DFT results

- Pt<sub>5</sub>Cu [C2/m, No. 12], (110) facet, 10.7 Å thick film: vdW-DF3-opt1 density of states within about 0.2 eV of the Fermi energy 1.332 states/eV per atom
- Au<sub>14</sub>ZnIn [P4/mmm, No. 123], neutral H interstitial defect (H<sub>i</sub>), relative to the pure elements, supercell of 32 atoms: DFT-PBEsol ΔE<sub>f</sub> 0.70 eV
- TiPtCo<sub>2</sub> [P2<sub>1</sub>/m, No. 11]: BLYP net magnetic moment μ 0.51 μB per atom
- Sr2OTe [Cmcm], (110) surface, 16.2 Å film: MACE-MPA-0 (machine-learned potential) γ<sub>surf</sub> 0.53 J/m²
- In<sub>2</sub>Al<sub>3</sub>P<sub>2</sub>As<sub>3</sub> [C2, No. 5]: TM m<sub>h</sub>* (harmonic average over directions) 0.256 m_e
- MgCd<sub>3</sub>TeSe<sub>3</sub> [R3m, No. 160]: SCAN V/N 29.4 Å3/atom
- InGa<sub>4</sub>AsSb<sub>4</sub> [Imm2, No. 44], (100) facet, 6.5 Å thick film: PET-MAD-S 1.6 (machine-learned potential) γ<sub>surf</sub> 0.58 J/m²
- V<sub>4</sub>AgS<sub>8</sub> [I-4m2, No. 119], (001) facet, 14.4 Å thick film: PBEsol+DMFT largest long-lived d-shell local moment in the paramagnetic state 1.461 Bohr magnetons, instantaneous d-shell moment (maximum over sites) 2.174 Bohr magnetons
- Cr<sub>2</sub>Ir [Fd-3m, No. 227], Cu at the Cr position (Cu<sub>Cr</sub>), substitution level 1/16: LAK (remark: doubtful: it includes the strain energy of another functional's geometry) substitution energy 0.72 eV
- HgZnSSe [P222<sub>1</sub>, No. 17], (110) facet, 16.3 Å thick film: DFT-PBEsol conduction band minimum below the vacuum level 4.70 eV
- Pd<sub>3</sub>ZnIn<sub>2</sub> [P4/mmm, No. 123], Ni at the Pd position (Ni<sub>Pd</sub>) (next to 4 In, 6 Pd and 4 Zn), substitution level 1/12: SOGGA (remark: doubtful: it includes the strain energy of another functional's geometry) substitution energy 0.82 eV
- NbPt<sub>2</sub>Pd<sub>6</sub> [C2/m, No. 12], (001) facet, 5.9 Å thick film: r²SCAN+D3(BJ) γ<sub>surf</sub> 2.08 J/m²